Computed values

r2SCAN with the coupling to phonons run on Ru2PaY2 [Fdd2, #43] finished: γ (r2SCAN) = 28.97 mJ/(mol K²)